- N1 P1 Sc2 in #123: HSE12 volume 15.1 Å³ per atom
- C1 Mg1 Y3 in #221, +3% uniaxial strain along [110]: HSE06 volume 25.3 Å³ per atom